Relaxed structures from a DFT study of Ni on Ga's site in Ga3AlP4 (P-43m)

They can include metastable forms and reference structures, such as a clean host or a free molecule. Learned potentials proposed many of the starting structures, and made any amorphous part.

A periodic cell (Al6Ga17NiP24, charge -1, atomic moments summing to 1.6 μB), relaxed in r2SCAN:
48
Lattice="-5.4595 -5.4595 5.4595 -5.4595 5.4595 5.4595 -5.4595 0 -10.9189" pbc="T T T"
P -6.837 1.361 -6.898
Al -5.489 0.019 -5.502
Ga -8.174 2.705 -5.496
Al -10.906 -5.433 -5.424
Ga -8.222 -2.765 -5.422
Al -10.924 -0.039 -5.415
P -6.82 -1.363 -4.109
P -9.545 1.367 -4.099
P -9.642 -4.018 -4.021
P -12.201 -1.446 -4.018
Ga -13.612 -0.042 -2.742
Ga -8.166 0.017 -2.73
Ga -2.743 0.013 -2.741
Ga -10.917 2.721 -2.728
Ni -10.914 -2.725 -2.603
P -15.022 -1.351 -1.351
P -4.098 -1.367 -1.371
P -9.541 -1.349 -1.436
P -12.292 1.368 -1.358
P -6.795 1.39 -1.375
P -9.546 4.102 -1.37
Ga -8.202 -2.697 -0.049
Al -10.895 -0.013 -0.041
Al -5.454 0.012 0.001
Ga -8.181 2.732 -0.007
P -9.558 -4.08 1.332
P -12.279 -1.358 1.34
P -6.821 -1.369 1.356
P -9.547 1.361 1.357
P -4.089 1.366 1.371
P -6.824 4.102 1.369
Ga -10.901 -2.705 2.716
Ga -5.463 -2.747 2.734
Ga -13.681 0.023 2.679
Ga -8.174 0.005 2.731
Ga -2.748 -0.028 2.749
Ga -10.926 2.724 2.717
Ga -5.455 2.73 2.742
P -6.834 -4.106 4.098
P -9.526 -1.364 4.103
P -4.11 -1.392 4.109
P -12.291 1.354 4.081
P -6.811 1.355 4.116
Al -10.917 0 5.449
Ga -8.146 -2.711 5.501
Ga -8.19 2.721 5.462
P -9.547 1.345 6.829
P -6.829 4.089 6.824

A periodic cell (Al6Ga17NiP24, charge +1, net moment 2 μB), relaxed in HSE06 with forces of up to 0.11 eV/Å left:
48
Lattice="-5.4595 -5.4595 5.4595 -5.4595 5.4595 5.4595 -5.4595 0 -10.9189" pbc="T T T"
P -6.812 -1.347 -9.552
P -6.801 1.497 -6.864
P -9.523 -1.339 -6.835
P -9.575 4.119 -6.787
Ga -8.157 -2.71 -5.494
Al -5.42 0.063 -5.489
Al -10.902 -0.048 -5.436
Ga -8.217 2.761 -5.428
P -9.58 -3.977 -4.055
P -6.806 -1.336 -4.14
P -9.565 1.344 -4.089
P -12.258 -1.487 -4.039
Ga -8.198 -0.04 -2.759
Ni -10.909 -2.73 -2.73
Ga -13.64 -0.035 -2.704
Ga -2.723 -0.011 -2.73
Ga -10.917 2.739 -2.729
Ga -5.484 2.722 -2.721
P -9.596 -1.479 -1.393
P -4.086 -1.376 -1.367
P -12.268 1.346 -1.372
P -6.853 1.333 -1.367
P -9.558 4.112 -1.37
Ga -8.157 -2.757 0.017
Al -10.935 -0.038 -0.012
Al -5.463 -0.014 -0.01
Ga -8.195 2.726 -0.007
P -9.552 1.336 1.34
P -9.547 -4.08 1.382
P -6.816 -1.366 1.367
P -12.308 -1.343 1.384
P -4.125 1.369 1.362
P -6.823 4.079 1.367
Ga -5.43 -2.731 2.718
Ga -8.19 -0.01 2.73
Ga -2.706 0.051 2.694
Ga -10.902 2.735 2.702
Ga -13.662 0.048 2.756
Ga -5.473 2.727 2.759
P -6.821 -4.076 4.08
P -9.562 -1.37 4.094
P -6.822 1.328 4.126
P -12.252 1.371 4.093
Ga -8.214 -2.757 5.441
Al -5.483 -5.403 5.48
Al -10.913 -0.009 5.469
Ga -8.179 2.727 5.464
P -9.524 1.339 6.826

A periodic cell (Al6Ga17NiP24, charge -1, net moment 2 μB), relaxed in HSE06:
48
Lattice="-5.4595 -5.4595 5.4595 -5.4595 5.4595 5.4595 -5.4595 0 -10.9189" pbc="T T T"
P -6.813 -1.336 -9.544
Ga -8.18 0.031 -8.157
P -6.841 1.408 -6.799
Al -10.89 -5.434 -5.456
Ga -8.17 -2.735 -5.479
Al -5.486 0.029 -5.466
Al -10.929 -0.031 -5.424
Ga -8.202 2.722 -5.443
P -9.523 -4.064 -4.129
P -6.818 -1.36 -4.096
P -9.561 1.366 -4.084
P -12.219 -1.42 -4.037
Ni -10.91 -2.855 -2.736
Ga -13.61 -0.035 -2.748
Ga -8.226 -0.037 -2.712
Ga -2.727 0.006 -2.729
Ga -10.918 2.731 -2.73
Ga -5.457 2.729 -2.727
P -6.822 -4.087 -1.358
P -9.619 -1.419 -1.417
P -4.094 -1.363 -1.358
P -12.272 1.365 -1.375
P -6.838 1.36 -1.372
P -9.562 4.124 -1.375
Ga -8.221 -2.7 -0.029
Al -10.907 -0.029 -0.031
Al -5.462 0.013 0.001
Ga -8.203 2.741 -0.014
P -9.55 -4.092 1.364
P -12.279 -1.365 1.37
P -6.828 -1.362 1.355
P -9.56 1.357 1.351
P -4.092 1.371 1.361
P -6.822 4.094 1.36
Ga -5.458 -2.729 2.727
Ga -13.65 0.029 2.7
Ga -8.189 0.005 2.73
Ga -10.919 2.729 2.725
Ga -5.454 2.728 2.736
P -6.824 -4.089 4.097
P -9.549 -1.362 4.107
P -4.096 -1.363 4.092
P -6.814 1.355 4.108
Ga -8.156 -2.7 5.49
Al -10.914 0.013 5.463
Ga -8.172 2.741 5.471
P -9.536 1.363 6.832
P -9.554 -1.362 9.555

A periodic cell (Al6Ga17NiP24, charge -2, net moment 1 μB), relaxed in HSE06 with forces of up to 0.11 eV/Å left:
48
Lattice="-5.4595 -5.4595 5.4595 -5.4595 5.4595 5.4595 -5.4595 0 -10.9189" pbc="T T T"
P -6.819 -1.35 -9.552
Ga -8.167 0.013 -8.132
P -6.801 1.406 -6.869
P -9.558 -1.376 -6.81
P -9.543 4.086 -6.829
Al -5.524 0.024 -5.488
Ga -8.168 2.673 -5.485
Ga -8.211 -2.787 -5.441
Al -10.947 -0.043 -5.415
P -9.602 -4.055 -4.083
P -6.839 -1.37 -4.094
P -9.56 1.356 -4.088
P -12.203 -1.438 -4.028
Ga -13.599 -0.048 -2.771
Ni -10.871 -2.766 -2.685
Ga -5.478 -2.719 -2.723
Ga -8.214 -0.021 -2.693
Ga -2.737 0.017 -2.737
Ga -10.919 2.719 -2.731
P -6.848 -4.095 -1.369
P -9.59 -1.37 -1.398
P -4.095 -1.358 -1.358
P -12.274 1.354 -1.374
P -6.811 1.384 -1.372
P -9.565 4.117 -1.371
Ga -8.225 -2.674 -0.037
Al -16.33 0.014 0.015
Al -10.883 -0.018 -0.027
Al -5.459 0.017 0.007
Ga -8.202 2.741 -0.014
P -9.561 -4.092 1.339
P -12.279 -1.368 1.343
P -6.815 -1.367 1.369
P -9.562 1.381 1.376
P -4.076 1.358 1.362
P -6.824 4.098 1.361
Ga -10.912 -2.713 2.713
Ga -5.459 -2.734 2.749
Ga -13.683 0.024 2.66
Ga -8.185 0.011 2.731
Ga -5.438 2.728 2.725
P -6.831 -4.103 4.108
P -9.548 -1.361 4.1
P -6.807 1.366 4.098
Al -10.925 0.015 5.449
Ga -8.142 -2.683 5.503
Ga -8.177 2.733 5.47
P -9.553 1.363 6.829

A periodic cell (Al6Ga17NiP24, charge -3), relaxed in HSE06:
48
Lattice="-5.4595 -5.4595 5.4595 -5.4595 5.4595 5.4595 -5.4595 0 -10.9189" pbc="T T T"
P -6.801 -1.348 -9.554
Ga -8.129 0.025 -8.103
P -6.699 1.448 -6.936
P -9.544 -1.379 -6.795
Al -5.534 0.023 -5.51
Ga -8.125 2.628 -5.527
Ga -8.232 -2.829 -5.411
Al -10.96 -0.061 -5.406
P -6.84 -1.379 -4.102
P -9.545 1.338 -4.105
P -4.09 1.347 -4.132
P -9.656 -4.012 -4.002
P -12.166 -1.473 -4.007
Ga -13.569 -0.064 -2.798
Ni -10.907 -2.739 -2.74
Ga -5.483 -2.734 -2.735
Ga -8.244 -0.066 -2.678
Ga -2.72 0.016 -2.739
Ga -10.908 2.698 -2.738
P -9.65 -1.474 -1.469
P -6.851 -4.107 -1.374
P -14.976 -1.378 -1.375
P -4.087 -1.366 -1.368
P -12.267 1.339 -1.37
P -6.804 1.365 -1.38
P -9.557 4.111 -1.38
Ga -8.239 -2.664 -0.062
Al -10.856 -0.062 -0.068
Al -16.284 0.022 0.033
Al -5.444 0.016 0.01
Ga -8.192 2.734 -0.028
P -12.274 -1.381 1.318
P -6.808 -1.369 1.365
P -9.557 1.369 1.355
P -4.049 1.355 1.36
P -6.812 4.093 1.352
Ga -13.689 0.024 2.626
Ga -10.911 -2.727 2.689
Ga -8.181 0.01 2.722
Ga -5.418 2.725 2.721
Ga -5.446 -2.728 2.752
P -6.807 -4.113 4.114
P -9.551 -1.37 4.082
P -6.802 1.366 4.09
Al -10.914 0.016 5.435
Ga -8.117 -2.666 5.504
Ga -8.166 2.735 5.471
P -9.551 1.363 6.823

A periodic cell (Al6Ga17NiP24, charge +3), relaxed in HSE06:
48
Lattice="-5.4595 -5.4595 5.4595 -5.4595 5.4595 5.4595 -5.4595 0 -10.9189" pbc="T T T"
P -6.78 1.469 -6.914
Ga -8.174 -2.662 -5.48
Al -10.874 -0.012 -5.453
Al -5.389 0.041 -5.487
Ga -8.198 2.795 -5.442
P -6.803 -1.334 -4.132
P -9.548 1.365 -4.104
P -9.618 -3.965 -3.984
P -12.213 -1.479 -3.991
Ga -8.163 0.012 -2.791
Ni -10.927 -2.724 -2.715
Ga -13.664 0.006 -2.669
Ga -2.728 -0.017 -2.731
Ga -10.916 2.742 -2.729
Ga -5.467 2.725 -2.697
P -9.617 -1.478 -1.469
P -4.093 -1.373 -1.376
P -6.847 1.341 -1.357
P -12.287 1.369 -1.354
P -9.547 4.087 -1.361
P -15.035 -1.329 -1.321
Ga -8.16 -2.797 0.01
Al -10.962 -0.014 -0.01
Al -5.461 -0.02 -0.015
Al -0.068 0.044 0.03
Ga -8.175 2.719 0.016
P -6.836 -1.366 1.342
P -9.537 1.321 1.333
P -9.559 -4.076 1.386
P -12.292 -1.344 1.388
P -4.132 1.374 1.375
P -6.819 4.087 1.377
Ga -5.441 -2.741 2.693
Ga -8.184 -0.02 2.728
Ga -2.723 0.013 2.659
Ga -10.891 2.724 2.686
Ga -13.651 0.018 2.8
Ga -5.481 2.729 2.769
P -6.815 -4.074 4.074
P -9.536 -1.363 4.114
P -4.089 -1.349 4.077
P -6.828 1.323 4.122
P -12.241 1.376 4.084
Ga -8.211 -2.795 5.447
Ga -8.195 2.716 5.438
Al -10.914 -0.022 5.474
P -9.522 1.337 6.81
P -6.827 4.085 6.822

A periodic cell (Al6Ga17NiP24, charge +2, net moment 1 μB), relaxed in HSE06:
48
Lattice="-5.4595 -5.4595 5.4595 -5.4595 5.4595 5.4595 -5.4595 0 -10.9189" pbc="T T T"
P -6.825 1.501 -6.876
P -9.584 4.122 -6.787
Ga -8.161 -2.694 -5.504
Al -5.416 0.054 -5.499
Al -10.884 -0.038 -5.436
Ga -8.224 2.775 -5.427
P -6.809 -1.334 -4.149
P -9.564 1.36 -4.093
P -9.568 -3.967 -4.043
P -12.225 -1.472 -3.984
Ga -8.191 -0.023 -2.785
Ni -10.92 -2.791 -2.736
Ga -13.658 -0.018 -2.685
Ga -2.729 -0.017 -2.735
Ga -10.923 2.741 -2.734
Ga -5.474 2.721 -2.707
P -9.64 -1.471 -1.461
P -4.096 -1.376 -1.377
P -6.86 1.333 -1.373
P -12.28 1.363 -1.373
P -9.56 4.103 -1.372
Ga -8.182 -2.79 -0.01
Al -10.965 -0.035 -0.024
Al -5.473 -0.019 -0.02
Ga -8.193 2.719 -0.002
P -6.848 -1.37 1.338
P -9.559 1.325 1.327
P -9.561 -4.083 1.38
P -12.301 -1.351 1.386
P -1.364 -1.354 1.362
P -4.14 1.363 1.364
P -6.825 4.077 1.368
Ga -5.447 -2.736 2.696
Ga -8.197 -0.016 2.724
Ga -2.726 0.03 2.677
Ga -10.907 2.732 2.687
Ga -13.653 0.023 2.768
Ga -5.48 2.724 2.764
P -6.819 -4.078 4.076
P -9.541 -1.369 4.116
P -4.084 -1.347 4.074
P -6.829 1.315 4.127
P -12.251 1.368 4.082
Ga -8.191 2.721 5.449
Al -5.501 -5.411 5.483
Ga -8.204 -2.789 5.461
Al -10.917 -0.015 5.471
P -9.526 1.338 6.82

A periodic cell (Al6Ga17NiP24, charge +1), relaxed in HSE06 with forces of up to 0.12 eV/Å left:
48
Lattice="-5.4595 -5.4595 5.4595 -5.4595 5.4595 5.4595 -5.4595 0 -10.9189" pbc="T T T"
P -6.892 1.567 -6.813
P -9.594 4.126 -6.782
Ga -8.114 -2.703 -5.564
Al -5.461 0.084 -5.511
Al -10.937 -5.38 -5.43
Al -10.899 -0.077 -5.417
Ga -8.285 2.763 -5.377
P -6.809 -1.335 -4.159
P -9.502 -3.906 -4.126
P -9.602 1.343 -4.068
P -4.113 1.373 -4.086
P -12.175 -1.524 -3.953
Ga -8.231 -0.068 -2.775
Ni -10.924 -2.966 -2.744
Ga -13.629 -0.065 -2.706
Ga -2.738 -0.016 -2.741
Ga -5.487 2.72 -2.709
Ga -10.931 2.756 -2.74
P -9.693 -1.523 -1.514
P -4.104 -1.381 -1.377
P -12.255 1.342 -1.409
P -6.882 1.322 -1.385
P -9.574 4.13 -1.377
Al -10.961 -0.077 -0.054
Ga -8.219 -2.784 -0.041
Al -5.485 -0.014 -0.022
Ga -8.21 2.725 -0.017
P -6.866 -1.378 1.323
P -9.572 1.309 1.308
P -12.319 -1.349 1.387
P -1.369 -1.327 1.359
P -4.138 1.361 1.36
P -6.828 4.075 1.362
Ga -5.452 -2.735 2.691
Ga -8.201 -0.013 2.721
Ga -13.673 0.053 2.736
Ga -2.72 0.06 2.708
Ga -10.914 2.728 2.676
Ga -5.481 2.721 2.765
P -6.825 -4.086 4.069
P -9.538 -1.38 4.12
P -4.081 -1.347 4.06
P -6.826 1.305 4.136
P -12.261 1.366 4.077
Ga -8.179 -2.783 5.481
Al -10.917 -0.011 5.463
Ga -8.189 2.723 5.459
P -9.521 1.324 6.828

A periodic cell (Al6Ga17NiP24, net moment 3 μB), relaxed in DD-RSH-CAM with forces of up to 0.12 eV/Å left:
48
Lattice="-5.4595 -5.4595 5.4595 -5.4595 5.4595 5.4595 -5.4595 0 -10.9189" pbc="T T T"
P -9.561 -1.366 -6.806
P -6.899 1.282 -6.742
Al -10.888 -5.44 -5.459
Ga -8.193 -2.75 -5.453
Al -5.415 -0.015 -5.442
Ga -8.208 2.763 -5.441
P -9.575 -4.088 -4.077
P -12.274 -1.378 -4.084
P -6.827 -1.363 -4.099
P -9.569 1.354 -4.091
P -12.262 4.102 -4.109
Ni -10.949 -2.76 -2.691
Ga -5.452 -2.728 -2.72
Ga -8.195 -0.007 -2.727
Ga -2.714 0.005 -2.731
Ga -10.924 2.733 -2.717
Ga -5.456 2.724 -2.738
P -9.572 -1.371 -1.361
P -4.087 -1.354 -1.363
P -12.278 1.359 -1.36
P -6.816 1.358 -1.364
P -9.542 4.102 -1.369
Ga -8.182 -2.702 -0.014
Al -10.895 0.004 -0.01
Al -5.453 0.001 -0.006
Ga -8.182 2.73 -0.003
P -4.096 1.371 1.346
P -9.537 -4.09 1.358
P -12.262 -1.358 1.357
P -6.808 -1.355 1.36
P -9.556 1.372 1.363
P -6.811 4.099 1.356
Ga -5.459 -2.729 2.724
Ga -13.646 0.016 2.701
Ga -8.188 0.001 2.722
Ga -2.744 -0.019 2.69
Ga -5.456 2.725 2.729
P -6.811 -4.093 4.102
P -9.562 -1.359 4.089
P -12.281 1.364 4.096
P -6.819 1.359 4.095
Ga -8.174 -2.703 5.453
Al -10.916 0.008 5.453
Al -5.473 -0.006 5.468
Ga -8.182 2.731 5.457
P -9.557 1.368 6.816
Ga -8.174 0.001 8.164
P -9.557 -1.356 9.544

A periodic cell (Al6Ga17NiP24, charge -1, net moment 2 μB), relaxed in DD-RSH-CAM:
48
Lattice="-5.4595 -5.4595 5.4595 -5.4595 5.4595 5.4595 -5.4595 0 -10.9189" pbc="T T T"
P -6.814 -1.343 -9.552
Ga -8.186 0.01 -8.157
P -6.849 1.362 -6.784
Ga -8.174 -2.732 -5.47
Al -5.488 0.009 -5.459
Ga -8.197 2.723 -5.452
Al -10.931 -0.013 -5.435
P -9.513 -4.115 -4.147
P -12.251 -1.374 -4.076
P -6.815 -1.364 -4.084
P -9.56 1.367 -4.09
P -4.095 1.358 -4.104
Ga -13.624 -0.017 -2.75
Ni -10.906 -2.825 -2.74
Ga -5.463 -2.733 -2.72
Ga -8.214 -0.02 -2.708
Ga -2.728 0.006 -2.729
Ga -10.917 2.731 -2.731
P -6.826 -4.097 -1.353
P -9.589 -1.372 -1.375
P -4.099 -1.356 -1.353
P -12.273 1.368 -1.37
P -6.824 1.366 -1.367
P -9.563 4.116 -1.366
Ga -8.211 -2.696 -0.019
Al -16.35 0.003 -0.005
Al -10.907 -0.01 -0.018
Al -5.462 0.014 0.003
Ga -8.198 2.738 -0.008
P -12.265 -1.37 1.363
P -6.821 -1.355 1.36
P -9.566 1.365 1.358
P -4.088 1.361 1.357
P -6.817 4.102 1.355
Ga -10.908 -2.733 2.728
Ga -5.466 -2.731 2.733
Ga -13.642 0.005 2.703
Ga -8.188 0.013 2.731
Ga -5.453 2.725 2.72
P -6.821 -4.1 4.105
P -9.555 -1.354 4.102
P -4.109 -1.366 4.099
P -6.807 1.362 4.103
P -4.099 4.092 4.084
Ga -8.165 -2.697 5.479
Al -10.914 0.014 5.46
Ga -8.176 2.738 5.466
P -9.551 1.369 6.827

A periodic cell (Al6Ga17NiP24, charge -2, net moment 1 μB), relaxed in DD-RSH-CAM with forces of up to 0.14 eV/Å left:
48
Lattice="-5.4595 -5.4595 5.4595 -5.4595 5.4595 5.4595 -5.4595 0 -10.9189" pbc="T T T"
P -6.813 -1.349 -9.556
Ga -8.168 0.006 -8.133
P -9.566 -1.372 -6.804
P -6.8 1.378 -6.85
Al -5.524 0.012 -5.477
Ga -8.164 2.674 -5.487
Ga -8.213 -2.785 -5.438
Al -10.95 -0.029 -5.424
P -9.593 -4.082 -4.092
P -12.219 -1.405 -4.053
P -6.839 -1.37 -4.089
P -9.561 1.357 -4.096
P -4.104 1.36 -4.122
Ni -10.87 -2.774 -2.686
Ga -5.481 -2.721 -2.719
Ga -8.215 -0.016 -2.693
Ga -2.735 0.015 -2.735
Ga -10.918 2.719 -2.731
P -6.847 -4.1 -1.364
P -15 -1.37 -1.372
P -9.586 -1.358 -1.383
P -4.1 -1.356 -1.355
P -12.273 1.356 -1.367
P -6.806 1.38 -1.366
P -9.568 4.118 -1.366
Ga -8.222 -2.674 -0.031
Al -16.327 0.005 0.009
Al -10.883 -0.011 -0.024
Al -5.456 0.017 0.008
Ga -8.201 2.74 -0.013
P -12.27 -1.368 1.338
P -6.811 -1.36 1.368
P -9.567 1.38 1.374
P -4.075 1.355 1.358
P -6.818 4.1 1.358
Ga -10.911 -2.718 2.712
Ga -13.676 0.012 2.662
Ga -8.186 0.013 2.731
Ga -5.434 2.73 2.721
Ga -5.461 -2.732 2.751
P -6.825 -4.109 4.112
P -9.556 -1.356 4.1
P -6.805 1.371 4.094
Al -10.926 0.016 5.449
Ga -8.146 -2.68 5.496
Ga -8.178 2.734 5.469
P -9.563 1.365 6.823
Ga -8.145 -0.035 8.146

A periodic cell (Al6Ga17NiP24, charge -3), relaxed in DD-RSH-CAM:
48
Lattice="-5.4595 -5.4595 5.4595 -5.4595 5.4595 5.4595 -5.4595 0 -10.9189" pbc="T T T"
P -6.798 -1.344 -9.557
Ga -8.125 0.027 -8.1
P -6.689 1.445 -6.934
P -9.545 -1.375 -6.793
Al -5.537 0.02 -5.508
Ga -8.121 2.626 -5.53
Ga -8.236 -2.831 -5.409
Al -10.962 -0.058 -5.408
P -6.841 -1.378 -4.102
P -9.547 1.338 -4.11
P -4.093 1.343 -4.137
P -9.666 -4.015 -4.003
P -12.158 -1.47 -4.009
Ga -13.564 -0.064 -2.799
Ni -10.907 -2.738 -2.739
Ga -5.485 -2.734 -2.733
Ga -8.249 -0.066 -2.677
Ga -2.72 0.016 -2.739
Ga -10.908 2.699 -2.738
P -9.659 -1.47 -1.467
P -6.853 -4.11 -1.371
P -14.974 -1.377 -1.375
P -4.089 -1.364 -1.364
P -12.266 1.339 -1.364
P -6.802 1.36 -1.38
P -9.559 4.115 -1.378
Ga -8.243 -2.661 -0.064
Al -10.854 -0.059 -0.066
Al -16.281 0.019 0.031
Al -5.444 0.016 0.01
Ga -8.192 2.732 -0.03
P -12.273 -1.377 1.315
P -6.81 4.095 1.347
P -6.805 -1.369 1.361
P -9.56 1.368 1.356
P -4.047 1.351 1.356
Ga -13.692 0.026 2.622
Ga -10.911 -2.728 2.687
Ga -8.181 0.009 2.722
Ga -5.417 2.725 2.719
Ga -5.446 -2.729 2.755
P -6.805 -4.117 4.119
P -9.553 -1.37 4.086
P -6.799 1.366 4.09
Al -10.914 0.016 5.435
Ga -8.113 -2.663 5.505
Ga -8.165 2.733 5.472
P -9.554 1.359 6.823

A periodic cell (Al6Ga17NiP24, charge +3), relaxed in DD-RSH-CAM with forces of up to 0.16 eV/Å left:
48
Lattice="-5.4595 -5.4595 5.4595 -5.4595 5.4595 5.4595 -5.4595 0 -10.9189" pbc="T T T"
P -6.821 -1.359 -9.555
P -6.768 1.467 -6.91
P -9.543 -1.346 -6.831
Ga -8.177 -2.69 -5.466
Al -10.899 -0.031 -5.454
Al -5.416 0.04 -5.505
Ga -8.199 2.768 -5.461
Al -10.954 -5.413 -5.414
P -6.797 -1.335 -4.131
P -9.557 1.351 -4.108
P -4.096 1.357 -4.082
P -9.649 -3.941 -3.979
Ga -8.17 -0.01 -2.773
Ni -10.924 -2.578 -2.701
Ga -13.648 -0.02 -2.697
Ga -2.729 -0.032 -2.733
Ga -10.916 2.729 -2.73
Ga -5.48 2.718 -2.739
P -4.093 -1.371 -1.364
P -6.827 1.35 -1.362
P -12.28 1.358 -1.353
P -9.552 4.101 -1.367
P -9.484 -1.42 -1.322
P -15.038 -1.325 -1.324
Ga -8.128 -2.815 0.046
Al -10.936 -0.022 -0.008
Al -5.465 -0.031 -0.01
Ga -8.178 2.712 0.001
P -9.537 1.34 1.348
P -6.805 -1.368 1.373
P -12.304 -1.334 1.367
P -4.137 1.357 1.365
P -6.816 4.086 1.366
Ga -5.432 -2.756 2.727
Ga -8.186 -0.029 2.729
Ga -2.704 0.022 2.694
Ga -10.901 2.725 2.702
Ga -13.678 0.034 2.76
Ga -5.467 2.73 2.761
P -6.821 -4.102 4.08
P -9.568 -1.366 4.085
P -6.826 1.337 4.111
P -12.24 1.357 4.093
Ga -8.244 -2.814 5.411
Al -10.909 -0.031 5.47
Ga -8.189 2.707 5.452
P -6.868 -1.445 6.793
P -9.539 1.342 6.815

A periodic cell (Al6Ga17NiP24, charge +3), relaxed in DD-RSH-CAM:
48
Lattice="-5.4595 -5.4595 5.4595 -5.4595 5.4595 5.4595 -5.4595 0 -10.9189" pbc="T T T"
P -9.54 -1.351 -6.827
P -6.821 1.387 -6.834
Ga -8.172 -2.713 -5.466
Al -10.893 -0.009 -5.473
Al -5.416 0.013 -5.476
Ga -8.203 2.745 -5.455
P -9.568 -4.062 -4.08
P -6.801 -1.346 -4.117
P -9.554 1.351 -4.099
P -4.095 1.366 -4.082
Ga -8.159 -0.004 -2.757
Ni -10.911 -2.591 -2.721
Ga -13.67 -0.009 -2.703
Ga -2.725 -0.024 -2.733
Ga -10.916 2.713 -2.73
Ga -5.465 2.72 -2.732
P -4.084 -1.361 -1.358
P -12.281 1.353 -1.359
P -6.814 1.358 -1.359
P -9.556 4.092 -1.363
P -9.459 -1.337 -1.269
Ga -8.132 -2.79 0.049
Al -10.944 -0.005 0.019
Al -5.452 -0.017 -0.006
Al -0.041 0.011 0.019
Ga -8.187 2.704 -0.005
P -12.298 -1.351 1.371
P -6.797 -1.348 1.376
P -9.545 1.355 1.363
P -4.118 1.366 1.365
P -6.827 4.094 1.357
Ga -5.441 -2.742 2.727
Ga -8.187 -0.021 2.73
Ga -2.713 0.005 2.691
Ga -10.902 2.726 2.726
Ga -5.474 2.724 2.731
Ga -13.666 0.003 2.761
P -6.815 -4.091 4.082
P -9.578 -1.349 4.084
P -12.259 1.364 4.087
P -6.824 1.353 4.102
P -4.119 4.114 4.118
Ga -8.237 -2.785 5.407
Al -10.925 -0.017 5.463
Ga -8.19 2.701 5.461
P -6.906 -1.353 6.745
P -9.559 1.351 6.816
P -6.821 4.09 6.822

A periodic cell (Al6Ga17NiP24, charge +2, net moment 1 μB), relaxed in DD-RSH-CAM:
48
Lattice="-5.4595 -5.4595 5.4595 -5.4595 5.4595 5.4595 -5.4595 0 -10.9189" pbc="T T T"
P -6.836 1.393 -6.822
Ga -8.16 -2.687 -5.504
Al -10.915 0.006 -5.451
Al -5.428 0.027 -5.46
Ga -8.203 2.748 -5.447
P -9.444 -4.203 -4.21
P -12.296 -1.369 -4.07
P -6.825 -1.34 -4.116
P -9.571 1.365 -4.093
P -4.096 1.367 -4.079
Ni -10.834 -2.808 -2.82
Ga -5.46 -2.727 -2.741
Ga -8.199 0.003 -2.75
Ga -2.733 -0.013 -2.724
Ga -10.924 2.745 -2.737
Ga -5.46 2.712 -2.711
P -6.812 -4.086 -1.357
P -9.585 -1.365 -1.356
P -4.111 -1.361 -1.362
P -12.274 1.357 -1.375
P -6.838 1.352 -1.357
P -9.567 4.1 -1.358
Ga -8.199 -2.75 0.006
Al -10.936 0.011 0.009
Al -5.481 -0.018 -0.008
Al -0.057 -0.013 -0.029
Ga -8.195 2.727 -0.001
P -12.268 -1.373 1.363
P -6.836 -1.359 1.363
P -1.375 -1.36 1.357
P -9.555 1.364 1.36
P -4.131 1.353 1.356
P -6.829 4.09 1.371
Ga -5.465 -2.734 2.719
Ga -8.205 -0.013 2.731
Ga -2.734 0.017 2.696
Ga -5.479 2.713 2.731
Ga -13.623 -0.025 2.775
P -6.837 -4.079 4.092
P -9.566 -1.361 4.111
P -4.111 -1.343 4.095
P -6.84 1.347 4.104
P -4.104 4.095 4.098
Ga -8.207 -2.751 5.471
Al -10.932 -0.01 5.471
Ga -8.204 2.725 5.453
P -9.569 1.364 6.811
Ga -8.212 0.014 8.201

A periodic cell (Al6Ga17NiP24, charge +1), relaxed in DD-RSH-CAM:
48
Lattice="-5.4595 -5.4595 5.4595 -5.4595 5.4595 5.4595 -5.4595 0 -10.9189" pbc="T T T"
P -6.907 1.481 -6.783
Ga -8.136 -2.707 -5.559
Al -5.467 0.053 -5.484
Al -10.919 -0.052 -5.443
Ga -8.263 2.76 -5.383
P -9.492 -3.985 -4.155
P -6.823 -1.353 -4.139
P -9.606 1.351 -4.084
P -4.116 1.364 -4.093
P -12.204 -1.467 -4.016
Ga -8.241 -0.051 -2.779
Ni -10.924 -2.959 -2.74
Ga -13.618 -0.051 -2.703
Ga -2.739 -0.017 -2.74
Ga -5.488 2.713 -2.72
Ga -10.929 2.756 -2.739
P -9.66 -1.463 -1.454
P -4.11 -1.371 -1.37
P -6.873 1.32 -1.379
P -12.251 1.35 -1.395
P -9.575 4.139 -1.379
Ga -8.214 -2.769 -0.024
Al -10.939 -0.047 -0.029
Al -5.487 -0.019 -0.016
Ga -8.208 2.734 -0.023
P -6.853 -1.375 1.336
P -9.57 1.337 1.321
P -4.131 1.353 1.342
P -12.297 -1.356 1.379
P -1.366 -1.32 1.361
P -6.824 4.085 1.356
Ga -5.45 -2.747 2.7
Ga -13.663 0.045 2.707
Ga -8.2 0 2.722
Ga -2.734 0.047 2.733
Ga -10.918 2.72 2.702
Ga -5.479 2.713 2.74
P -6.822 -4.094 4.077
P -9.551 -1.375 4.107
P -4.102 -1.355 4.065
P -6.825 1.332 4.125
P -12.271 1.357 4.095
P -4.122 4.111 4.119
Al -5.472 -5.409 5.464
Ga -8.186 -2.77 5.465
Al -10.916 -0.016 5.458
Ga -8.188 2.732 5.464
P -9.528 1.322 6.82
